{"compound": "Pt0.5Pd0.5Te2", "space_group": "P-3m1", "system": "random solid solution", "method": "r2SCAN+rVV10", "avg. NN spacing (Pt–Te) [Å]": 2.70, "avg. NN spacing (Pd–Te) [Å]": 2.71}
{"compound": "orthorhombic Ag2BaGeSe4", "space_group": "I222", "system": "F on the Se site (F(Se))", "method": "HSE06", "(-/+) transition level above the valence band [eV]": 0.44, "(-/+) transition level below the conduction band [eV]": 0.48}
{"compound": "monoclinic AgCdInSe3", "space_group": "Cm", "system": "Co on the In site (Co(In)), in the growth environment that most promotes this defect", "method": "r2SCAN+rVV10 with HSE06 band edges", "midgap formation energy [eV]": 0.76}
{"compound": "orthorhombic Se5V", "space_group": "Cmcm", "method": "r2SCAN+rVV10", "area-normalized exfoliation energy [meV Å⁻²]": 17.2, "exfoliation energy [meV per atom]": 61, "monolayer WF [eV]": 4.61, "monolayer thickness t (top to bottom atomic plane) [Å]": 4.82, "basal spacing of the crystal [Å]": 6.73}
{"compound": "BaSb2Se4", "space_group": "P21/c", "system": "Sb on Ba's site, site 4e at 0.34 0.7 0.9", "method": "r2SCAN+rVV10 with HSE06 band edges", "remark": "further charges may be stable", "no. of unpaired electrons for defect charge +1": 0.00, "no. of unpaired electrons for defect charge 0": 1}
{"compound": "rhombohedral CdMgSe2", "space_group": "R3m", "system": "Li on the Cd site (Li(Cd)), in the growth environment that most promotes this defect", "method": "r2SCAN+rVV10 with HSE06 band edges", "remark": "further charges may be stable", "E_f(q = +1, E_F = E_VBM) [eV]": 1.15, "E_f(q = 0, E_F = E_VBM) [eV]": 1.02, "E_f(q = -1, E_F = E_VBM) [eV]": 1.50}
{"compound": "wurtzite gallium(III) nitride", "space_group": "P6_3mc", "system": "pair made of S on the N site and Ge on the Ga site (S(N)–Ge(Ga))", "method": "r2SCAN", "remark": "at or just beyond a band edge in HSE06", "(0/2+) transition level above the valence band [eV]": 2.58}
{"compound": "cubic CoV3", "space_group": "Pm-3n", "system": "(111) surface, top layer 3 V, then Co and, on the other side, top layer Co, then 3 V", "method": "r2SCAN", "average surface energy [J/m^2]": 3.29, "mean direction-averaged surface stress (tensile positive) [N/m]": 3.1}